Simulation summary

Task: estimate the LDA result for KMg4PAs2 in P4/mmm.
Answer: theoretical E_gap 0.98 eV

Task: estimate the PBEsol result for Zn3SSe2 in I-4m2.
Answer: average volume per atom 21.3 A^3/atom

Task: estimate the PBEsol+SOC result for CaLaPdZn in Amm2.
Answer: density of states N(E) averaged over approximately EF ± 0.2 eV 0.759 states/eV per atom and mean carrier speed at the Fermi energy 3.249 10⁵ m/s

Q: What does PBEsol give for HgAlSBr in Cm?
A: The mean S-site bond distance (CN = 3) is 2.314 angstrom.

Q: What does PBEsol give for MgAgIn in F-43m?
A: The formation enthalpy is -0.11 eV/atom.

Task: estimate the HSEsol result for Nb2Pt in P4/nmm (remark: without LO-TO splitting).
Answer: top zone-centre optical mode 261 1/cm

Q: What does SOGGA11 give for B2PAs in P-4m2 (pressure: 12 GPa) (remark: doubtful)?
A: The low-frequency dielectric constant is 10.1.

Task: estimate the PET-OMat-S (machine-learned potential) result for Sr2Ni2Ru2Si3Ge in C2 (remark: without LO-TO splitting).
Answer: top zone-centre optical mode 403 1/cm

Task: estimate the r²SCAN result for Ni3InSn2 in P6/mmm.
Answer: min. optical phonon freq. at Γ (imag. as negative) 86.18 1/cm

Task: estimate the r²SCAN result for MgPd2In3 in P6/mmm.
Answer: density 7.589 g/cc, mean nearest-neighbour distance 2.848 angstrom, a-axis length 5.813 angstrom, lattice constant c 4.348 angstrom and mean In-site bond distance (CN = 8) 2.827 angstrom

Task: estimate the r²SCAN result for SrTiV2O8 in P-3m1.
Answer: formation enthalpy -2.95 eV/atom

Task: estimate the r²SCAN result for Nb4Pt in Fmmm.
Answer: a-axis length 3.491 angstrom, cell parameter along the b axis 4.375 angstrom, lattice constant c 22.76 angstrom, density 10.83 g/cc, mean nearest-neighbour distance 2.774 angstrom and Nb–neighbour distance averaged over the 14 closest atoms 3.036 angstrom

Task: estimate the HSE06 result for SnC2N2Te2 in P-1.
Answer: theoretical min. direct gap 2.447 eV

Q: What does HSE06 give for CrB-type nickel monoboride (sheared by +2.25% between the [100] and [010] axes)?
A: The theoretical E_gap is 0.00 eV.
In the lab, unstrained NiB (Cmcm) shows a band gap of 0 eV (metallic, no gap).

Task: estimate the PET-OMat-S (machine-learned potential) result for W2RuPt3Ni2 in Fmmm (remark: doubtful: the cell and its end members may not have kept one structure).
Answer: mixing enthalpy with respect to P4/mmm WRu2Ni and P4/mmm WPt2Ni -32.68 meV per atom

Task: estimate the r²SCAN result for ZrTaSnSe6 in P3m1 (remark: doubtful: it includes the strain energy of another functional's geometry).
Answer: formation enthalpy -0.93 eV/atom

Q: What does EAM (force field) give for TiNi5 in Cmmm?
A: The min. optical phonon freq. at Γ (imag. as negative) is 165.2 1/cm.

Task: estimate the HSE12s result for CoW in Pm-3m (on the lattice of CoFe) (remark: without LO-TO splitting).
Answer: top zone-centre optical mode 308 1/cm

Task: estimate the r²SCAN result for PMCA CZTS.
Answer: min. optical phonon freq. at Γ (imag. as negative) 69.43 1/cm

Task: estimate the HSE06 result for LuAu2GaS4 in I-4.
Answer: density 6.842 g/cc, mean nearest-neighbour distance 2.382 angstrom, a-axis length 5.655 angstrom, lattice constant c 11.64 angstrom and mean Au-site bond distance (CN = 4) 2.527 angstrom

Q: What does r²SCAN give for HfZnAl2 in P4/mmm?
A: The (ρλ)_ab is 14.84 10⁻¹⁶ Ω m² and the ρλ product along [001] is 13.41 10⁻¹⁶ Ω m².

Task: estimate the MACE-MPA-0 (machine-learned potential) result for TaZnGaAl in I-4m2.
Answer: C44 90.83 GPa, ν (Hill average) 0.243, isotropic aggregate VP 5.319 km s⁻¹, speed of sound (shear waves, polycrystal) 3.099 km s⁻¹ and θD from the mean sound velocity 411.4 K

Task: estimate the r²SCAN result for hexagonal magnesium boron nitride ((0001) in-plane biaxial strain of +1.5%).
Answer: strain energy 3.753 meV per atom and direction-averaged in-plane stress σip (positive for tension) 3.146 GPa

Q: What does PBEsol give for InGa2Al3Sb6 in P3m1?
A: The K0 is 50 GPa.